DFT results

| Crystal | Symmetry | System | Functional | Remark | Result |
|---|---|---|---|---|---|
| Ga2Al2PSb3 | R3m, No. 160 | - | DFT (LDA) | - | near-Fermi-level density of states (DOS, window half-width ≈ 0.4 eV) 0.054 states/eV per atom |
| C15 ThIr2 | - | substitutional tantalum impurity at the thorium site, 1 of 8 replaced | TPSS | - | near-Fermi-level density of states (DOS, window half-width ≈ 0.4 eV) 0.881 states/eV per atom |
| InVO3 | Pnma, No. 62 | - | DFT-r2SCAN | - | near-Fermi-level density of states (DOS, window half-width ≈ 0.4 eV) 0.331 states/eV per atom; degree of spin polarisation around E_F 97.70 %; largest on-site spin moment 1.511 μB |
| Cd3SSe2 | P-3m1 | P substituting for S, 1 in 4 | DFT-PBEsol | doubtful | near-Fermi-level density of states (DOS, window half-width ≈ 0.4 eV) 0.265 states/eV per atom |
| ordered Zr0.5Ti0.5H | Pmmm, No. 47 | neutral missing titanium atom, supercell of 32 atoms | DFT-PBEsol | - | near-Fermi-level density of states (DOS, window half-width ≈ 0.4 eV) 0.601 states/eV per atom |
| Sn2SiC | Pmn21, No. 31 | - | DFT-PBEsol | - | near-Fermi-level density of states (DOS, window half-width ≈ 0.4 eV) 0.349 states/eV per atom |
| MoNbS4 | P-6m2, No. 187 | neutral missing molybdenum atom, supercell of 24 atoms | optB88-vdW | - | near-Fermi-level density of states (DOS, window half-width ≈ 0.4 eV) 0.718 states/eV per atom |
| Ta2NbSi6 | C222, No. 21 | neutral antisite tantalum on the silicon sublattice (next to 3 Nb, 9 Si and 2 Ta), supercell of 36 atoms | DFT-PBEsol | - | near-Fermi-level density of states (DOS, window half-width ≈ 0.4 eV) 0.334 states/eV per atom |
| CoNi2Si6 | P-3m1, No. 164 | neutral antisite silicon on the nickel sublattice, supercell of 36 atoms | DFT-PBEsol | - | near-Fermi-level density of states (DOS, window half-width ≈ 0.4 eV) 0.263 states/eV per atom |
| WTaC2 | P-6, No. 174 | - | DFT-r2SCAN | - | near-Fermi-level density of states (DOS, window half-width ≈ 0.4 eV) 0.316 states/eV per atom |
| Ag | Fm-3m | neutral Ag vacancy, 27-atom cell | DFT-r2SCAN | doubtful | near-Fermi-level density of states (DOS, window half-width ≈ 0.4 eV) 0.320 states/eV per atom |
| Ta2Ti2PN3 | I4/mmm, No. 139 | - | DFT (LDA) | - | near-Fermi-level density of states (DOS, window half-width ≈ 0.4 eV) 0.511 states/eV per atom |
| TaW2N3 | P-6m2 | neutral N vacancy (next to 6 W), 24-atom cell | optB88-vdW | - | near-Fermi-level density of states (DOS, window half-width ≈ 0.4 eV) 0.296 states/eV per atom |
| MnFe2Pt2Ni7 | Pmm2, No. 25 | - | DFT-PBE | - | near-Fermi-level density of states (DOS, window half-width ≈ 0.4 eV) 0.804 states/eV per atom; degree of spin polarisation around E_F -38.28 %; largest on-site spin moment 3.481 μB |
| TiNbSi4 | F222, No. 22 | neutral antisite titanium on the niobium sublattice, supercell of 36 atoms | DFT-PBEsol | - | near-Fermi-level density of states (DOS, window half-width ≈ 0.4 eV) 0.280 states/eV per atom |
| TiZrS2Se2 | P-3m1 | neutral O interstitial, 24-atom cell | DFT-r2SCAN | - | near-Fermi-level density of states (DOS, window half-width ≈ 0.4 eV) 0.340 states/eV per atom |
| Au2Bi | Fd-3m, No. 227 | substitutional germanium impurity at the bismuth site, 1 of 8 replaced | DFT-r2SCAN | doubtful | near-Fermi-level density of states (DOS, window half-width ≈ 0.4 eV) 0.222 states/eV per atom |
| MgGa3 | P63/mmc, No. 194 | neutral missing magnesium atom, supercell of 24 atoms | BLYP | doubtful | near-Fermi-level density of states (DOS, window half-width ≈ 0.4 eV) 0.406 states/eV per atom |
| Au5Sn | R32, No. 155 | substitutional copper impurity at the gold site (next to 9 Au and 3 Sn), 20% Cu-doped | AM05 | - | near-Fermi-level density of states (DOS, window half-width ≈ 0.4 eV) 0.262 states/eV per atom |
| WMo2VSO7 | Cm, No. 8 | - | DFT-r2SCAN | doubtful | near-Fermi-level density of states (DOS, window half-width ≈ 0.4 eV) 0.191 states/eV per atom |
| Ti4Co7Ge6 | Im-3m, No. 229 | - | DFT (LDA) | doubtful: the average over energy may be far from the value at the Fermi level itself, and can even change the other way | near-Fermi-level density of states (DOS, window half-width ≈ 0.4 eV) 0.592 states/eV per atom |
| TiMoS2Te2 | P-6m2, No. 187 | substitutional bromine impurity at the sulfur site, 1 of 8 replaced | DFT (LDA) | doubtful | near-Fermi-level density of states (DOS, window half-width ≈ 0.4 eV) 0.722 states/eV per atom |
| RuWO5 | Amm2, No. 38 | substitutional fluorine impurity at the oxygen site (next to 2 Ru and 1 W), 5% F-doped | DFT-r2SCAN | - | near-Fermi-level density of states (DOS, window half-width ≈ 0.4 eV) 0.216 states/eV per atom |
| C15 ZrMo2 | - | - | DFT-r2SCAN | - | near-Fermi-level density of states (DOS, window half-width ≈ 0.4 eV) 0.573 states/eV per atom |
| LaYRe4Si2C2 | Amm2, No. 38 | - | revTPSS | - | near-Fermi-level density of states (DOS, window half-width ≈ 0.4 eV) 0.518 states/eV per atom |
| Sn4As3 | R-3m, No. 166 | substitutional indium impurity at the tin site (3-fold site), 1 of 16 replaced | DFT-PBE | doubtful: the average over energy may be far from the value at the Fermi level itself, and can even change the other way | near-Fermi-level density of states (DOS, window half-width ≈ 0.4 eV) 0.369 states/eV per atom |
| PtCuAl4 | I422, No. 97 | - | WC | - | near-Fermi-level density of states (DOS, window half-width ≈ 0.4 eV) 0.366 states/eV per atom |
| PdAu2In3 | Cmmm, No. 65 | substitutional silver impurity at the palladium site, 1 of 6 replaced | DFT-PBEsol | - | near-Fermi-level density of states (DOS, window half-width ≈ 0.4 eV) 0.350 states/eV per atom |
| manganese telluride (MnTe) | P63/mmc, No. 194 | neutral native manganese interstitial, supercell of 32 atoms | DFT-PBEsol | not the ground state | near-Fermi-level density of states (DOS, window half-width ≈ 0.4 eV) 0.912 states/eV per atom; degree of spin polarisation around E_F -26.38 %; total magnetization of the cell 60.94 μB |
| Mn4Sb3As | P-6m2 | - | DFT-r2SCAN | - | near-Fermi-level density of states (DOS, window half-width ≈ 0.4 eV) 0.418 states/eV per atom; degree of spin polarisation around E_F 6.91 %; largest on-site spin moment 3.683 μB |
| NbW2Mo2C5 | P3m1 | Fe substituting for W (site 2 of 2), 1 in 8 | DFT-PBEsol | - | near-Fermi-level density of states (DOS, window half-width ≈ 0.4 eV) 0.288 states/eV per atom |
| AuLiZn2 | Fm-3m, No. 225 | neutral antisite gold on the lithium sublattice, supercell of 32 atoms | DFT-PBE | - | near-Fermi-level density of states (DOS, window half-width ≈ 0.4 eV) 0.270 states/eV per atom |